Computed values

Compound & System & Method & Remark & Intensity-weighted band center in the harmonic approximation [1/cm] \\
\hline
bare Ru(0001) & band of the antisymmetric C-H stretch of CH3 bonded to three Ru (2 modes per cell) at the reacting site after the step GaMe3 → GaMe2* + Me*, 1.0 nm² cell & rev-vdW-DF2 & such values missed their lab check in r2SCAN+rVV10; the product may have lower forms & 2763 \\